Computed values

1. PdCa4 (Pm-3m): PBEsol (remark: without LO-TO splitting) highest zone-center phonon 210 cm-1
2. BaCaAg2Sn2 (Imm2), -1.5% biaxial strain in the (100) plane: r2SCAN+SOC volume 27.0 Å³/atom
3. ScHfN (P-6m2): PBEsol density of states within about 0.2 eV of the Fermi level 0.374 states/eV per atom, shear modulus (Hill average) 81.71 GPa, Young's modulus (Hill average) 204.4 GPa, elastic constant C11 317.8 GPa, elastic constant C12 86.01 GPa, elastic constant C13 49.02 GPa
4. ordered HgSe0.4Te0.6 (I-4m2): Stillinger-Weber (force field) lowest optical phonon at the zone centre (negative if imaginary) 30.69 cm⁻¹